compound & symmetry & method & result \\
\hline
tetragonal NiPtAl$_2$ & P4/mmm & r2SCAN meta-GGA & unscreened Drude ħω_p 7.10 eV; lowest principal unscreened plasma frequency 6.79 eV; position of the lowest plasmon resonance 20.23 eV; plasmonic FOM (−Re ε/Im ε) at 633 nm 0.09; fraction of incident sunlight absorbed by an opaque specimen 36 %; T$_{vis}$ of a 10 nm film 37 % \\
orthorhombic Y$_2$PdSi & Amm2 & r2SCAN meta-GGA & unscreened Drude ħω_p 2.61 eV; lowest principal unscreened plasma frequency 1.48 eV; position of the lowest plasmon resonance 13.88 eV; fraction of incident sunlight absorbed by an opaque specimen 47 %; T$_{vis}$ of a 10 nm film 28 %; width of the hyperbolic region 0.00 eV \\
Zr3TiN & Pm-3m & r2SCAN meta-GGA & unscreened Drude ħω_p 3.09 eV; position of the lowest plasmon resonance 16.77 eV; plasmonic FOM (−Re ε/Im ε) at 633 nm 0.04; fraction of incident sunlight absorbed by an opaque specimen 43 %; T$_{vis}$ of a 10 nm film 28 %; average interband dielectric loss factor ε″ over the 800–2500 nm band 41 \\
tetragonal YMg$_4$Zn$_2$ & P4$_2$/mnm & r2SCAN meta-GGA & unscreened Drude ħω_p 3.85 eV; lowest principal unscreened plasma frequency 3.57 eV; position of the lowest plasmon resonance 11.76 eV; plasmonic FOM (−Re ε/Im ε) at 633 nm 0.97; fraction of incident sunlight absorbed by an opaque specimen 28 %; T$_{vis}$ of a 10 nm film 25 % \\
orthorhombic Ca$_2$AgAu & Amm2 & r2SCAN meta-GGA & unscreened Drude ħω_p 4.76 eV; lowest principal unscreened plasma frequency 4.11 eV; position of the lowest plasmon resonance 8.15 eV; plasmonic FOM (−Re ε/Im ε) at 633 nm 0.50; fraction of incident sunlight absorbed by an opaque specimen 33 %; T$_{vis}$ of a 10 nm film 41 % \\
Sc3Pd2Zn3 & P-62m & r2SCAN meta-GGA & unscreened Drude ħω_p 3.80 eV; lowest principal unscreened plasma frequency 3.04 eV; position of the lowest plasmon resonance 12.66 eV; plasmonic FOM (−Re ε/Im ε) at 633 nm 0.39; fraction of incident sunlight absorbed by an opaque specimen 35 %; T$_{vis}$ of a 10 nm film 30 % \\
Pt6CuZn10 & P-31m & r2SCAN meta-GGA & unscreened Drude ħω_p 5.60 eV; lowest principal unscreened plasma frequency 5.43 eV; position of the lowest plasmon resonance 13.45 eV; plasmonic FOM (−Re ε/Im ε) at 633 nm 1.4; fraction of incident sunlight absorbed by an opaque specimen 25 %; T$_{vis}$ of a 10 nm film 36 % \\
orthorhombic Ti$_4$SiN$_2$ & Cmcm & r2SCAN meta-GGA & unscreened Drude ħω_p 3.03 eV; lowest principal unscreened plasma frequency 2.06 eV; position of the lowest plasmon resonance 15.93 eV; plasmonic FOM (−Re ε/Im ε) at 633 nm 0.09; fraction of incident sunlight absorbed by an opaque specimen 43 %; T$_{vis}$ of a 10 nm film 28 % \\
CrRh & Pmma & r2SCAN meta-GGA & unscreened Drude ħω_p 4.09 eV; position of the lowest plasmon resonance 10.04 eV; plasmonic FOM (−Re ε/Im ε) at 633 nm 0.24; fraction of incident sunlight absorbed by an opaque specimen 33 %; T$_{vis}$ of a 10 nm film 16 %; average interband dielectric loss factor ε″ over the 800–2500 nm band 67 \\
Zr3Al & Pmmn & r2SCAN meta-GGA & unscreened Drude ħω_p 2.76 eV; lowest principal unscreened plasma frequency 2.28 eV; position of the lowest plasmon resonance 16.05 eV; fraction of incident sunlight absorbed by an opaque specimen 40 %; T$_{vis}$ of a 10 nm film 19 %; width of the hyperbolic region 0.00 eV \\
orthorhombic Hf$_3$RhCu$_2$ & Cmmm & r2SCAN meta-GGA & unscreened Drude ħω_p 4.22 eV; lowest principal unscreened plasma frequency 3.46 eV; position of the lowest plasmon resonance 14.14 eV; plasmonic FOM (−Re ε/Im ε) at 633 nm 0.44; fraction of incident sunlight absorbed by an opaque specimen 39 %; T$_{vis}$ of a 10 nm film 35 % \\
tetragonal Ba$_2$AgZn$_3$Ga$_4$ & P$\bar{4}$m2 & r2SCAN meta-GGA & unscreened Drude ħω_p 4.74 eV; lowest principal unscreened plasma frequency 3.98 eV; position of the lowest plasmon resonance 10.91 eV; plasmonic FOM (−Re ε/Im ε) at 633 nm 0.46; fraction of incident sunlight absorbed by an opaque specimen 37 %; T$_{vis}$ of a 10 nm film 30 % \\
tetragonal Fe$_2$ZnGa & P4/mmm & r2SCAN meta-GGA & unscreened Drude ħω_p 4.24 eV; lowest principal unscreened plasma frequency 4.09 eV; position of the lowest plasmon resonance 16.38 eV; fraction of incident sunlight absorbed by an opaque specimen 46 %; T$_{vis}$ of a 10 nm film 24 %; width of the hyperbolic region 0.00 eV \\
Hf3Al4C6 & R-3m & r2SCAN meta-GGA & unscreened Drude ħω_p 2.70 eV; lowest principal unscreened plasma frequency 0.85 eV; position of the lowest plasmon resonance 20.74 eV; fraction of incident sunlight absorbed by an opaque specimen 63 %; T$_{vis}$ of a 10 nm film 56 %; width of the hyperbolic region 0.18 eV \\
orthorhombic MgZnAl & Imma & r2SCAN meta-GGA & unscreened Drude ħω_p 7.78 eV; lowest principal unscreened plasma frequency 7.14 eV; position of the lowest plasmon resonance 13.10 eV; plasmonic FOM (−Re ε/Im ε) at 633 nm 1.3; fraction of incident sunlight absorbed by an opaque specimen 16 %; T$_{vis}$ of a 10 nm film 14 % \\
monoclinic Ca$_3$Au$_4$Al$_7$ & C2/m & r2SCAN meta-GGA & unscreened Drude ħω_p 4.08 eV; lowest principal unscreened plasma frequency 3.04 eV; position of the lowest plasmon resonance 13.58 eV; plasmonic FOM (−Re ε/Im ε) at 633 nm 0.53; fraction of incident sunlight absorbed by an opaque specimen 32 %; T$_{vis}$ of a 10 nm film 22 % \\
orthorhombic TmZn$_3$ & Pnma & r2SCAN meta-GGA & unscreened Drude ħω_p 3.99 eV; lowest principal unscreened plasma frequency 3.29 eV; position of the lowest plasmon resonance 13.76 eV; plasmonic FOM (−Re ε/Im ε) at 633 nm 0.18; fraction of incident sunlight absorbed by an opaque specimen 39 %; T$_{vis}$ of a 10 nm film 22 % \\
orthorhombic Mg$_6$Rh$_5$Zn & Immm & r2SCAN meta-GGA & unscreened Drude ħω_p 4.79 eV; lowest principal unscreened plasma frequency 4.49 eV; position of the lowest plasmon resonance 14.85 eV; plasmonic FOM (−Re ε/Im ε) at 633 nm 0.53; fraction of incident sunlight absorbed by an opaque specimen 35 %; T$_{vis}$ of a 10 nm film 28 % \\
monoclinic Y$_6$As$_5$F & C2/m & r2SCAN meta-GGA & unscreened Drude ħω_p 3.41 eV; position of the lowest plasmon resonance 16.01 eV; fraction of incident sunlight absorbed by an opaque specimen 64 %; T$_{vis}$ of a 10 nm film 49 %; width of the hyperbolic region 0.00 eV; average interband dielectric loss factor ε″ over the 800–2500 nm band 5.4 \\
CaNiPaS4 & P21/m & r2SCAN meta-GGA & unscreened Drude ħω_p 2.02 eV; lowest principal unscreened plasma frequency 0.23 eV; position of the lowest plasmon resonance 18.43 eV; fraction of incident sunlight absorbed by an opaque specimen 64 %; T$_{vis}$ of a 10 nm film 48 %; width of the hyperbolic region 0.29 eV \\
orthorhombic Ba$_2$Au$_3$Al & Pmm2 & r2SCAN meta-GGA & unscreened Drude ħω_p 3.86 eV; lowest principal unscreened plasma frequency 3.23 eV; position of the lowest plasmon resonance 7.67 eV; plasmonic FOM (−Re ε/Im ε) at 633 nm 0.54; fraction of incident sunlight absorbed by an opaque specimen 42 %; T$_{vis}$ of a 10 nm film 45 % \\
orthorhombic TiCu$_7$Al$_5$ & Imm2 & r2SCAN meta-GGA & unscreened Drude ħω_p 4.25 eV; lowest principal unscreened plasma frequency 3.79 eV; position of the lowest plasmon resonance 15.98 eV; plasmonic FOM (−Re ε/Im ε) at 633 nm 0.20; fraction of incident sunlight absorbed by an opaque specimen 37 %; T$_{vis}$ of a 10 nm film 22 % \\
monoclinic Ba$_2$AlS$_4$ & P2$_1$/m & r2SCAN+rVV10 & unscreened Drude ħω_p 2.94 eV; lowest principal unscreened plasma frequency 0.07 eV; position of the lowest plasmon resonance 2.42 eV; interband absorption onset energy 0.66 eV; transparency bandwidth above the plasmon resonance 1.94 eV; fraction of incident sunlight absorbed by an opaque specimen 68 % \\
hexagonal ScCu$_3$Zn$_2$ & P6$_3$/mmc & r2SCAN meta-GGA & unscreened Drude ħω_p 5.60 eV; position of the lowest plasmon resonance 12.92 eV; plasmonic FOM (−Re ε/Im ε) at 633 nm 0.82; fraction of incident sunlight absorbed by an opaque specimen 31 %; T$_{vis}$ of a 10 nm film 38 %; width of the hyperbolic region 0.00 eV \\
tetragonal ordered Ba$_{0.5}$Ca$_{0.5}$RuSi & P4mm & r2SCAN meta-GGA & unscreened Drude ħω_p 2.38 eV; position of the lowest plasmon resonance 11.86 eV; fraction of incident sunlight absorbed by an opaque specimen 56 %; T$_{vis}$ of a 10 nm film 38 %; width of the hyperbolic region 0.00 eV; average interband dielectric loss factor ε″ over the 800–2500 nm band 21 \\
monoclinic Ca$_8$Ag$_2$Al & C2/m & r2SCAN meta-GGA & unscreened Drude ħω_p 2.46 eV; lowest principal unscreened plasma frequency 2.22 eV; position of the lowest plasmon resonance 9.87 eV; plasmonic FOM (−Re ε/Im ε) at 633 nm 1.0; fraction of incident sunlight absorbed by an opaque specimen 31 %; T$_{vis}$ of a 10 nm film 47 % \\
tetragonal La$_2$Au$_3$Zn$_4$Sn & P$\bar{4}$m2 & r2SCAN meta-GGA & unscreened Drude ħω_p 4.36 eV; lowest principal unscreened plasma frequency 2.71 eV; position of the lowest plasmon resonance 12.12 eV; plasmonic FOM (−Re ε/Im ε) at 633 nm 0.41; fraction of incident sunlight absorbed by an opaque specimen 37 %; T$_{vis}$ of a 10 nm film 29 % \\
orthorhombic Ca$_3$PdGe$_3$ & Cmcm & r2SCAN meta-GGA & unscreened Drude ħω_p 2.16 eV; lowest principal unscreened plasma frequency 0.92 eV; position of the lowest plasmon resonance 14.03 eV; fraction of incident sunlight absorbed by an opaque specimen 50 %; T$_{vis}$ of a 10 nm film 29 %; width of the hyperbolic region 0.11 eV \\
orthorhombic Pd$_2$O$_3$ & Cmmm & r2SCAN meta-GGA & unscreened Drude ħω_p 2.01 eV; lowest principal unscreened plasma frequency 1.46 eV; position of the lowest plasmon resonance 6.45 eV; fraction of incident sunlight absorbed by an opaque specimen 55 %; T$_{vis}$ of a 10 nm film 32 %; width of the hyperbolic region 0.00 eV \\
orthorhombic Y$_2$PdSn$_4$ & Amm2 & r2SCAN meta-GGA & unscreened Drude ħω_p 3.79 eV; lowest principal unscreened plasma frequency 2.51 eV; position of the lowest plasmon resonance 13.33 eV; fraction of incident sunlight absorbed by an opaque specimen 44 %; T$_{vis}$ of a 10 nm film 21 %; width of the hyperbolic region 0.00 eV \\
La3CoIn & P63/mmc & r2SCAN meta-GGA & unscreened Drude ħω_p 2.76 eV; lowest principal unscreened plasma frequency 2.29 eV; position of the lowest plasmon resonance 10.45 eV; plasmonic FOM (−Re ε/Im ε) at 633 nm 0.21; fraction of incident sunlight absorbed by an opaque specimen 40 %; T$_{vis}$ of a 10 nm film 25 % \\
trigonal TiTa$_3$C$_2$As$_2$ & P3m1 & r2SCAN meta-GGA & unscreened Drude ħω_p 4.32 eV; lowest principal unscreened plasma frequency 4.12 eV; position of the lowest plasmon resonance 21.77 eV; fraction of incident sunlight absorbed by an opaque specimen 45 %; T$_{vis}$ of a 10 nm film 24 %; width of the hyperbolic region 0.00 eV \\